Computed values

MVS run on In2AlSb3 (P1), Si substituting for Sb (next to 3 Al, 1 In and 2 Sb), 1 in 18 finished: average DOS within approximately ±0.4 eV of the Fermi level = 0.340 states/eV per atom
DFT-HSE06 run on trigonal NiCuAl3 (P3m1), Cu_{Ni}^{0} defect, 30-atom supercell finished: average DOS within approximately ±0.4 eV of the Fermi level = 0.159 states/eV per atom
TPSS run on TiVGe (I4/mmm) finished: average DOS within approximately ±0.4 eV of the Fermi level = 0.642 states/eV per atom
DFT-HSE06 run on Ba3Cu2Si4 (C2/m) finished: average DOS within approximately ±0.4 eV of the Fermi level = 0.424 states/eV per atom
vdW-DF3-opt1 run on orthorhombic Mo4C3Si (Pmm2), N_{i}^{0} defect, 32-atom supercell finished: average DOS within approximately ±0.4 eV of the Fermi level = 0.336 states/eV per atom
DFT-r2SCAN run on rhombohedral Ca2IrSi (R3m) finished: average DOS within approximately ±0.4 eV of the Fermi level = 0.687 states/eV per atom
DFT-HSE06 run on Ni5GaSe8 (I-4m2), P substituting for Se (next to 1 Ga and 3 Ni), 1 in 16 finished: average DOS within approximately ±0.4 eV of the Fermi level = 0.454 states/eV per atom
WC run on η-Fe5Si3 finished: average DOS within approximately ±0.4 eV of the Fermi level = 0.855 states/eV per atom, degree of spin polarisation around EF = -42.46 %, maximum site-projected spin moment = 1.756 μB; vs expt.: ordered moment = 1.55 μB (Mn5Si3 type, for Fe, other of two inequivalent Fe sites)
HISS run on tetragonal Hf2PdAg3 (P4mm) finished: average DOS within approximately ±0.4 eV of the Fermi level = 0.280 states/eV per atom
DFT (LDA) run on tetragonal HfCuAl2 (P4/mmm), Zr_{Hf} defect, 1 out of 8 finished: average DOS within approximately ±0.4 eV of the Fermi level = 0.381 states/eV per atom
HLE17 run on PdSbF6 (Fm-3m), neutral Pd vacancy, 32-atom cell finished: average DOS within approximately ±0.4 eV of the Fermi level = 0.470 states/eV per atom
v2-sregTM run on TaIr3 (R-3m) finished: average DOS within approximately ±0.4 eV of the Fermi level = 0.400 states/eV per atom